With HSE06 hybrid DFT, we obtain for wurtzite GaN with Be on 25% of the cation sites and Ge on 25% of the cation sites (stress-free, one quasi-random Ga24Be12Ge12N48 cell) (remark: not checked against measurements) an electromechanical coupling kt² of 0.7 %. Calculations on C on B's site next to a vacancy of N in BN in F-43m (charge +1, spin 1/2, about C3v symmetry, nucleus: B with 4 N at 1.55 to 1.59 Å, 2.54 Å from the atom with the most spin, mean of 6 alike) with r²SCAN on HSE06 geometries yield a quadrupole coupling eQVzz/h of ¹¹B of 0.45 MHz and a net spin on the atom (in its Voronoi cell) of 0.002 electrons. With PBEsol on HSE06 geometries, we obtain for interstitial Cl in diamond cubic Si in Fd-3m (charge 0, spin 1/2, about C2 symmetry, nucleus: Si with 4 Si at 2.36 Å, 5.04 Å from the atom with the most spin, mean of 2 alike) (remark: the cell is far too small for this state; sensitive to the k-mesh; rough, as it's sensitive to the k-mesh; the isotropic part lacks core polarization) an isotropic ²⁹Si hyperfine coupling a of -14.4 MHz and an axial ²⁹Si hyperfine coupling b (A∥ = a + 2b) of -0.19 MHz. With HSE06 on r²SCAN geometries, we obtain for the 7 In atoms in amorphous In-Ga-Zn-O (In:Ga:Zn = 1:3:6) (melt-quench model no. 7, without defects) (remark: such values missed their lab check, which had only other elements; a learned potential made the glass) a mean size of the quadrupole coupling C_Q of ¹¹⁵In (over all) of 191 MHz and a mean size of the quadrupole coupling C_Q of ¹¹⁵In (over the 4 bonded to 5 O) of 165 MHz. With r2SCAN meta-GGA, we obtain for an O atom (bonded to 2 In and 2 Zn; 3.20 Å from the defect) at interstitial H (charge -1; as a hydroxyl; nearest metals In at 2.4 Å, Zn at 2.5 Å, Zn at 2.5 Å, In at 2.6 Å and Zn at 3.4 Å) in In-Zn-O in the amorphous phase (In:Zn at. ratio 1:2) (remark: such values missed their lab check; a learned potential made the glass; it may ionize in a larger cell; metals trap two of the electrons, and in HSE06 such forms are almost never as stable as charge +1) a quadrupole coupling C_Q of ¹⁷O of -2.52 MHz and a field-gradient asymmetry η of 0.33. Calculations on Ca diffusion along the Σ5 (210)[001] symmetric tilt grain boundary in fcc Rh with r2SCAN meta-GGA (remark: this method missed its lab check) yield a migration barrier of the pair of substitutional Ca and a vacancy on Rh sites (along [001]) of 2.80 eV and a migration barrier of the pair of substitutional Ca and a vacancy on Rh sites (along [1-20]) of 3.22 eV. Calculations on Ta-site Ga in TaN in P-6m2, No. 187 with r2SCAN meta-GGA yield a Bader charge of Ga of 0.94 e, a magnetic moment of Ga of 0 μB, a shortest Ga-N distance of 2.31 Å and a shortest Ga-Ta distance of 2.88 Å. With ωB97X-D3(BJ), we obtain for the bimolecular gas-phase abstraction step GeH3 + MoO2Br2 → GeH3Br + MoO2Br a reaction entropy at 298 K and 1 bar of 19.4 J/(mol K) and a zero-point contribution to the reaction enthalpy of 5.9 kJ/mol. Calculations on a free-standing (010) film of 6 cation layers cut from antipolar orthorhombic (Pbca) HfO2 (indexed on a 10.0 × 5.2 × 5.0 Å cell, bare) with r²SCAN+rVV10 (remark: not checked against measurements; it may have no barrier to the lower form; only metastable) yield a surface energy (mean of both faces) of 2.2 J/m², an energy relative to the bulk monoclinic (P21/c) phase of 606.9 meV per cation, an energy above the lowest structure found for this film of 19 meV per cation and a magnitude of the difference between its faces' vacuum levels of 0.00 eV. With HISS, we obtain for the H–Si complex (H_i–Si_C) in 4H-SiC in P6_3mc, No. 186 (h configuration on the C sublattice, M(q = 0) = 1 μ_B, M(q = -1) = 0 μ_B, with the q = -1 state metastable) (remark: one charge is never the lowest (negative U)) a mass-weighted displacement ΔQ between the charge states (0/-1) of 1.25 amu^½ Å and a largest displacement of an atom between the charge states (0/-1) of 0.49 Å. Calculations on an O atom (bonded to C, and to 2 Mo of the surface; one of 2 alike) of intact adsorbed Co(CO)3(NO) on clean (110) surface of molybdenum (adsorbate coverage of 0.89 per nm²) with r²SCAN+rVV10 yield a bond length O-C of 1.33 Å, a shortest bond length O-Mo (to the surface) of 2.18 Å, a longest bond length O-Mo (to the surface) of 2.28 Å and a height above the adsorbate-free surface's top heavy atom of 1.8 Å. Calculations on the S–Be complex (S_N–Be_Ga) in wurtzite GaN in P6_3mc, No. 186 (charge 0, atom: Ga with 3 N at 1.91 to 1.92 Å and 1 S at 2.24 Å, 2.2 Å from the defect) with r2SCAN meta-GGA yield a Bader charge of Ga (ground state) of 1.54 e and a change in the Bader charge of Ga (from the perfect crystal) of -0.07 e. With ωB97X-D3(BJ), we obtain for the activated complex through which SiF4 and BBr3 exchange ligands in the gas phase to form SiBrF3 and BBr2F (on the singlet potential energy surface) a Si-F distance (breaking bond) of 1.80 Å, a Si-F Mayer bond order (breaking bond) of 0.65, a B-Br distance (breaking bond) of 2.07 Å, a B-Br Mayer bond order (breaking bond) of 0.89, a Si-Br distance (forming bond) of 2.48 Å and a Si-Br Mayer bond order (forming bond) of 0.69. Calculations on the reaction In-O + H2S → In-SH + H-O of one molecule with one In-O bond in amorphous-phase In2O3 (single typical site: bond length 2.14 Å, In under attack with 6 O neighbors, departing O with 3 In neighbors and angles to the bond of 100° and 118°) with PBE0-D3(BJ) on r²SCAN+rVV10 geometries (remark: a learned potential made the glass) yield a calculated gap of the cell at Γ (before the molecule comes) of 2.84 eV. With r²SCAN with a full core hole, we obtain for an O atom (neighbours In at 2.19 Å (which has 5 O), In at 2.21 Å (5 O), In at 2.23 Å (6 O), In at 2.34 Å (5 O)) in amorphous In-Zn oxide (In:Zn = 5:1) (defect-free, quenched sample 4, 1 eV broadening, energy scale calibrated to ZnO's measured peak) (remark: not checked against measurements; a learned potential made the glass) a peak cross-section of the O K-edge absorption (1st of 2 peaks) of 1.12 Mb and a peak cross-section of the O K-edge absorption (2nd of 2 peaks) of 0.87 Mb. With RPBE, we obtain for diffusion of the pair of substitutional S and a vacancy on Si sites in bulk fluorite CoSi2 (remark: not checked against measurements) a migration barrier of 1.73 eV.